DFT results

Cs2Na3Br5 (C2/m) was studied in r2SCAN+rVV10, where its closest Na–Br contact distance equals 2.85 Å and its closest Cs–Br contact distance equals 3.53 Å. Y₂Fe₂B₂C (C2/m) was studied in r2SCAN, where its closest Fe–C contact distance equals 1.78 Å, its closest Fe–B contact distance equals 1.98 Å and its closest Y–C contact distance equals 2.47 Å. SnF4 (Ccce) was studied in r2SCAN+rVV10, where its electron effective mass equals 0.54 m_e. Ba₂LaPtO₆ (Fm3̄m) was studied in r2SCAN, where its mean Pt spin magnetic moment including the spin polarization it induces equals 0.99 Bohr magnetons.